Calculated properties

Formula; Space group; Theory; Result
T′-phase Eu₂CuO₄; -; HSE06; computed least direct gap 2.89 eV
Ba4InGa; P4/mmm; r2SCAN+rVV10; volume 44.9 Å³/atom